The point defect Nᵢ in alpha-quartz silicon(IV) oxide (#154) (net magnetization 1 μB (q = -2), 0 μB (q = -3), metastable geometry for q = -2) was studied in HSE06 + one-dimensional multiphonon theory (remark: one charge is never the lowest (negative U); an unsure charge correction; one vibration describes it poorly; the repulsion is overstated; such values missed their lab check badly, and real capture can be far faster), where its direct nonradiative multiphonon electron capture cross section at T = 300 K, initial charge state -2 equals 6.5e-23 cm², its direct nonradiative multiphonon electron capture cross section at T = 450 K, initial charge state -2 equals 7.5e-22 cm², its electron capture coefficient Cn at 300 K by direct multiphonon capture, initial charge state -2 equals 1.1e-15 cm³/s and its thermal activation energy of σn near 300 K, electron capture at q = -2 equals 0.17 eV.

The reaction Ru(tmm)(CO)3 → C7H5O3Ru* + H* (by C-H scission; Ru(tmm)(CO)3 = tricarbonyl(trimethylenemethane)ruthenium) at a full inhibitor layer of butylphosphonic acid (bound by BuPO3H2 → PC4H10O3* + ½ H2; 5.9 per nm²) on clean (110) surface of molybdenum (1.54 nm² supercell, gas pressure 10 Pa) was studied in transition-state theory on r2SCAN+rVV10 (remark: not checked against measurements; from a constrained structure, not a true saddle; with estimated vibrations), where its log10 of the prefactor of the reaction from the adsorbed state in s⁻¹ at 250 °C equals 10.6 and its lg(k/s⁻¹) for the reaction starting from the adsorbed state, 250 °C equals -83.7.

Within r²SCAN, the neutral point defect V_Ti in titanium trialuminide (#139) (reference state for the removed atom: pure Ti) (remark: not checked against measurements) is found to have an E_form of 2.73 eV.

Within ωB97X-D3(BJ), gaseous ZnEt(OEt) (name: ethoxo(ethyl)zinc) is found to have a Zn(center)–C(ligand) distance of 1.936 angstrom, a d(Zn–O) of 1.782 angstrom and a C–Zn–O angle of 177 °.

Tetrakis(tert-butoxo)hafnium adsorbed on a full inhibitor layer of butanethiol (bound by BuSH → C4H9S* + ½ H2; 6.1 per nm²), less one molecule per cell, on bare Cu(111) (1.48 nm² cell) was studied in r2SCAN+rVV10, where its minimum Hf(molecule)–H(inhibitor) distance equals 2.97 angstrom, its precursor Hf height relative to the top of the undisturbed layer (highest heavy atom) equals 3.1 angstrom and its net Bader charge of the adsorbed molecule equals 0.02 e.

The point defect P_Al in corundum (aluminium oxide) (charge -1, spin 1/2, about C3 symmetry, nucleus: Al with 6 O at 1.79 to 2.06 Å, 2.96 Å from the atom with the most spin, mean of 3 alike) was studied in r2SCAN on HSE06 geometries (remark: the isotropic part lacks core polarization), where its ²⁷Al Fermi contact coupling A_iso equals 3.22 MHz and its axial part b of the aluminum-27 hyperfine interaction (A∥ = A_iso + 2b) equals 0.63 MHz.

Ruddlesden-Popper Sr2TiO4 ((001) film clamped to the lattice of SrMoO3, space group Fmm2) was studied in DD-PBE0 on r2SCAN+rVV10 geometries (remark: not checked against measurements), where its theoretical energy band gap equals 3.75 eV.

A C atom (bonded to 3 H and C; C-C 1.48 Å) of intact adsorbed acetylacetone (enol) on clean CoSi₂(111) with the surface stacking sequence Si/Co/Si (surface concentration Γ = 0.91 nm⁻²) was studied in PBEsol ΔSCF on r2SCAN+rVV10 geometries (remark: its lab check passed, but had no case like this), where its Fermi-referenced C 1s XPS binding energy calibrated to a single measured peak equals 285.14 eV.

gas-phase SnCl(OH)₂ fragmentation yielding SnCl(OH) and OH was studied in CCSD(T)//ωB97X-D3(BJ) (remark: not checked against measurements), where its bond dissociation energy at 0 K equals 1.76 eV.

Within RPBE, a single N atom adsorbed on Co(0001) is found to have a nearest-neighbor Co distance at the saddle point of the minimum-barrier hop of 1.72 angstrom, a hTS of the easiest hop (zero at the clean surface's outermost atom) of 1.03 angstrom, a q_Bader at the saddle point of the easiest hop of -0.93 e and a magnitude of the adatom's Hirshfeld magnetic moment (spin only) at the easiest hop's transition state of 0.01 Bohr magnetons.

Within transition-state theory with Eckart tunneling on ωB97M-V//ωB97X-D3(BJ), the gas-phase reaction Si(OCH3)3(CH2CH2CH3) + SiF(OH)(OSiH3)2 → Si(OCH3)2(CH2CH2CH3)(OSiF(OSiH3)2) + CH3OH (second reactant: a molecular model of a silanol beside a fluoride; surface modeled: silica) (remark: not checked against measurements) is found to have a log₁₀ of the second-order rate constant (cm³ molecule⁻¹ s⁻¹) in the infinite-pressure limit at 100 °C of -26.6, a log₁₀ of the second-order rate constant (cm³ molecule⁻¹ s⁻¹) in the infinite-pressure limit at 200 °C of -24.9, a log₁₀ of the second-order rate constant (cm³ molecule⁻¹ s⁻¹) in the infinite-pressure limit at 300 °C of -23.8 and a log₁₀ of the second-order rate constant (cm³ molecule⁻¹ s⁻¹) in the infinite-pressure limit at 400 °C of -22.9.

An In atom (bonded to 6 O; 3.53 Å from the defect) at interstitial H (charge -1; as H on metal; nearest metals Zn at 1.7 Å, In at 1.9 Å, In at 2.8 Å, Zn at 3.0 Å and Zn at 3.2 Å) in In-Ga-Zn oxide (amorphous, 3:1:2 metal atomic ratio) was studied in HSE06 on r2SCAN geometries (remark: such values missed their lab check, which had only other elements; a learned potential made the glass; usually not the lowest form at this charge; includes a lasting rearrangement of the glass), where its C_Q (e²qQ/h) of ¹¹⁵In equals 90 MHz.

Within r2SCAN+rVV10, a free-standing (-101) film of 3 cation layers cut from monoclinic (P21/c) HfO2 (bare) (remark: not checked against measurements; the film left that phase as it relaxed, and what it became depends on the search) is found to have an interlayer separation Δz between cation planes 1 and 2 (plane 1 at the surface, two-face average) of 1.667 angstrom.

An O atom (bonded to 3 Ga; 2.85 Å from the defect) at an O vacancy holding one H (charge -1; as H on metal; the missing O was bonded to 3 Ga; nearest metals Ga at 1.8 Å, Ga at 1.9 Å, Ga at 2.4 Å, Ga at 3.3 Å and Ga at 3.6 Å) in amorphous Ga2O3 was studied in LAK on r2SCAN geometries (remark: such values missed their lab check; a learned potential made the glass; metals trap two of the electrons, and in HSE06 such forms are almost never as stable as charge +1), where its C_Q(¹⁷O) equals 4.81 MHz.

Within r2SCAN+rVV10, NH₃ adsorbed on bare θ-TaN(0001), ending in Ta (adsorbed as the whole molecule, 1.12 per square nanometre) (remark: the surface is metastable, as it has a lower form) is found to have a substrate deformation energy E_def,sub of 0.12 eV, an E_def(adsorbate) of 0.01 eV, an interaction energy of adsorbate and substrate frozen in their adsorbed geometries of -1.49 eV, an E_ads,nl (nonlocal dispersion part of the adsorption energy) of -0.17 eV, a ΔZPE_ads of 0.10 eV and a highest normal-mode wavenumber of the adsorbate in the harmonic approximation of 3520 1/cm.

The ligand transfer F* + Si(CH3)4 → CH3* + SiF(CH3)3, which hands CH3 to a top Al atom (originally bonded to 5 F) on α-AlF₃(112̄0) surface (1.39 nm^2 surface supercell) was studied in transition-state theory on rev-vdW-DF2//r2SCAN+rVV10 (remark: r2SCAN+rVV10 missed its lab check on barriers), where its base-10 logarithm of the forward rate constant in s⁻¹ at 150 °C, with the adsorbed state as the initial state equals 0.0, its base-10 logarithm of the forward rate constant in s⁻¹ at 250 °C, with the adsorbed state as the initial state equals 2.3 and its base-10 logarithm of the forward rate constant in s⁻¹ at 350 °C, with the adsorbed state as the initial state equals 4.0.